B3LYP-D4/C-PCM with no outer waters run on [Hg(C2H5NO2)(OH)]+ in water, distorted T-shaped, singlet, ligand bound by 1 amine N and 1 carboxyl O, protonated at carboxyl O; ligand, in any protonation state: glycinate finished: length of the O–H bond to the most positive H atom = 0.978 Å, E_ZPE = 250.5 kJ mol⁻¹, CN(Hg) = 3
ωB97X-D3(BJ) run on gaseous Ta(NtBu)F3, name: (tert-butylimido)trifluorotantalum finished: net Hirshfeld charge on the Ta atom = 0.91 e, Hirshfeld charge of the tert-butylimido group = -0.21 e, Hirshfeld partial charge on each fluorine atom = -0.23 e
BEEF-vdW on rescaled rev-vdW-DF2 geometries run on diffusion of subsurface F toward the Si-terminated Mo3Si(110) surface, 1.5 × 10¹⁴ F atoms/cm², migration from the most favorable site 2.15–4.3 Å deep to the most favorable one no deeper than 2.15 Å (remark: not checked against measurements) finished: overall ΔE‡ (no ZPE correction) = 0.47 eV
r2SCAN+rVV10 run on Nb adatom on free-standing bicrystalline graphene with a pentagon-heptagon tilt boundary, θ = 21.8°, where the atom settles on the sheet finished: Q_B(Nb) = 1.31 e, minimum Nb–C distance = 2.26 Å
DFT-r2SCAN run on zinc-blende GaAs in F-43m, As on Ga's site next to Be on Ga's site, charge -1, Cs symmetry, atom: the defect's Be, with 4 As as neighbours finished: ω_E (stiffest axis, all other atoms clamped) = 460 cm⁻¹, middle principal Einstein frequency of the atom with the rest of the lattice held fixed = 455 cm⁻¹, Einstein wavenumber along the softest principal axis (all other atoms fixed) = 454 cm⁻¹
ωB97M-V//ωB97X-D3(BJ) run on gaseous Mg(OMe), name: methoxomagnesium (remark: not checked against measurements) finished: IP_vert = 7.34 eV, AIE = 7.27 eV, electron affinity (vertical) = 1.15 eV, adiabatic electron affinity (EA_a) = 1.26 eV, vertical photodetachment energy of the anion = 1.29 eV
r2SCAN+rVV10//rev-vdW-DF2 run on the reaction Co(EtCp)2(g) + 2 Al(CH3)2Cl(g) + 11/2 H2(g) → CoAl(s) + Al(CH3)Cl2(g) + 7 C2H4(g) + 2 CH3(g) + CH4(g) (remark: this method missed its lab check, putting depositions too far uphill) finished: ΔE_el for the reaction = 3.63 eV, Δ_rG at 200 °C, p_i = 1 bar for every gas = 1.66 eV, Δ_rG at 300 °C, p_i = 1 bar for every gas = 1.17 eV, Δ_rG at 400 °C, p_i = 1 bar for every gas = 0.70 eV
PBE0-D3(BJ) run on gas-phase reaction InH2(NHtBu) → InH2 + NHtBu finished: r(In-N), leaving ligand, reactant geometry = 2.016 Å, summed Wiberg-Mayer bond order to the departing ligand = 1.04, relaxed force constant of the bond that breaks = 294 N/m, Q_Bader(L), L = leaving ligand, reactant geometry = -0.53 e, electronic dissociation energy with fragments kept at their geometries in the reactant = 304 kJ mol⁻¹
r2SCAN-D4//ωB97X-D3(BJ) run on gas-phase dissociative ionization e⁻ + FeCp(CO)2 → FeCp(CO)⁺ + CO + 2 e⁻ (remark: not checked against measurements; a ground state's spin is unsure) finished: reaction threshold energy from thermochemistry at 0 K = 9.38 eV
r2SCAN+rVV10//rev-vdW-DF2 run on the reaction Al(iPr-amd)(CH3)* → Al(iPr-amd)* + CH3* on Al/Ni-terminated NiAl(110), iPr-amd: N,N'-diisopropylacetamidinate (remark: this method puts whole depositions too far uphill) finished: reaction energy at infinite separation of the adsorbed species = 0.21 eV
transition-state theory on optB88-vdW//r2SCAN+rVV10 run on clean W(110) surface, reaction Mo(CO)6 → Mo(CO)5* + CO* at a full inhibitor layer of butyltrihydroxysilane (bound by Si(nBu)(OH)3 → SiC4H11O3* + ½ H2; 5.4 per nm²), 1.48 nm² surface unit cell, gas-phase pressure of 10 Pa (remark: not checked against measurements; a structure isn't fully relaxed; from a constrained structure, not a true saddle; the final products' energy is unknown; the inhibitors move aside, over an unknown barrier; with estimated vibrations) finished: lg(r_net / s⁻¹) per site, competing pathways excluded, T = 150 °C = -98.8, lg(r_net / s⁻¹) per site, competing pathways excluded, T = 250 °C = -80.4, lg(r_net / s⁻¹) per site, competing pathways excluded, T = 350 °C = -67.9
DFT-r2SCAN run on hcp-Ru STGB (11-21)[1-100] with Mo solute, on a Ru site at a distance of 1.9 Å from the grain boundary plane, 1 solute atom per 0.84 nm² of boundary (remark: this method missed its lab check) finished: segregation energy ΔE_seg from a bulk Ru substitutional site (negative if bound) = -0.12 eV
r2SCAN with HSE06 band edges run on MgO in Fm-3m, Se on O's site, in the growth that favours it most, with chemical potentials relative to the elements of -0.04 eV for Se and -3.04 eV for O (remark: not checked against measurements) finished: energy of formation for net charge +2 with the electron chemical potential at the VBM = 2.62 eV, energy of formation for net charge +1 with the electron chemical potential at the VBM = 3.27 eV, energy of formation for net charge 0 with the electron chemical potential at the VBM = 4.57 eV, formation energy ΔE_f with the Fermi level at the center of the bandgap = 4.57 eV
DFT-r2SCAN run on amorphous gallium-zinc oxide (2:1 Ga:Zn), O atom (bonded to 2 Ga and 1 Zn at 1.84 to 1.98 Å), quenched, defect-free, sample ID 2 (remark: such values missed their lab check; a learned potential made the glass) finished: ¹⁷O C_Q = 5.91 MHz, quadrupole asymmetry parameter η = 0.60
scalar-relativistic r2SCAN run on an isolated pair of neutral Na and Hg atoms, lowest electronic state found, classical scattering by the repulsive part of the potential, by centre-of-mass energy (remark: not checked against measurements) finished: σ_MT(E = 100 eV) = 3.92 Å², σ_MT(E = 300 eV) = 2.33 Å², σ_MT(E = 1000 eV) = 1.19 Å², σ_MT(E = 3000 eV) = 0.592 Å²
PBEsol + Landauer transport run on 55.9°/[110] asymmetric tilt boundary joining the (-1 1 11) plane of one grain to the (-7 7 5) plane of the other in CsCl-type RuAl (remark: the same calculation in r2SCAN missed its lab check on pure metals' clean boundaries; a form of nearly equal energy has another resistance) finished: area-normalized resistance = 1.13 fΩ m², mean reflection coefficient for electrons arriving from the (-1 1 11) grain = 58.6 %, mean reflection coefficient for electrons arriving from the (-7 7 5) grain = 61.5 %, Landauer conductance per unit cross-sectional area = 0.5314 ×10¹⁵ S/m²